First-principles data

- N vacancy with added F near the interface of Si₃N₄ on the polar faces of Al₀.₂₅Ga₀.₇₅N, site in Al₀.₂₅Ga₀.₇₅N, distance to interface 1 = 1.4 Å, Al₀.₂₅Ga₀.₇₅N(0001) metal face next to Si₃N₄: HISS (remark: one site in one model; not checked against measurements) ΔE_rxn for passivation at EF = (EC + EV)/2 of Al₀.₂₅Ga₀.₇₅N (molecular F₂ reservoir, negative = exothermic) -4.52 eV, passivation energy E_pass (HF in, 1/2 H₂ out, negative = exothermic) at midgap Fermi level of Al₀.₂₅Ga₀.₇₅N -1.48 eV
- V_O–F complex near the a-Al₂O₃/1L-WSe₂ interface, distance from interface 1 into the amorphous Al₂O₃: 1.7 Å: r2SCAN+rVV10 (remark: one site in one model; not checked against measurements) passivation reaction energy (negative if exothermic) exchanging atoms with F₂ molecules at a Fermi level at mid-gap of monolayer WSe₂ -5.42 eV, passivation reaction energy (negative if exothermic) from HF, releasing 1/2 H2 (Fermi level at mid-gap of monolayer WSe2) -2.60 eV
- O vacancy decorated with 2 F atoms near the amorphous ZrO₂/amorphous Al₂O₃ interface, distance from interface 1 into the amorphous Al₂O₃: 0.1 Å: HSE (remark: one site in one model; the defect moves or rebonds away from this site; a lower structure may be missing; its depth differs with its charge; not checked against measurements) passivation energy with respect to molecular F₂ for EF at midgap of amorphous ZrO₂ (exothermic < 0) -5.78 eV, passivation energy, 2 HF in and H₂ out, exothermic < 0, Fermi level at amorphous ZrO₂ mid-gap 0.03 eV